Ta2NiS5 (Cmcm), Ni and Ta on each other's sites, charge: 0; r2SCAN+rVV10; energy to exchange two nearby atoms: 2.79 eV
double perovskite calcium orthotellurate, hydrogen interstitial (H_i); HSE06; transition level above valence band (+1/-1): 3.98 eV; transition level below conduction band (+1/-1): 1.48 eV